{"compound": "a shorted capacitor of polar (Pca21) HfO2 (001) between Si-ended NiSi2(001) electrodes", "system": "8 cation planes thick, fluorite-type NiSi2 strained to fit the film, abrupt single-domain model, polarization counted from cubic fluorite", "method": "r2SCAN+rVV10", "remark": "the same calculation in HSE06 missed its lab check; the electrode is strained by up to 6.7%; an electrode reconstructed", "electron SBH at the interface on the tail side of the polarization vector [eV]": 1.83, "EC − EF at the interface that the polarisation points towards [eV]": 1.53, "φBp at the interface where P points from the electrode into the film [eV]": 3.11, "EF − EV at the interface that the polarisation points towards [eV]": 3.40}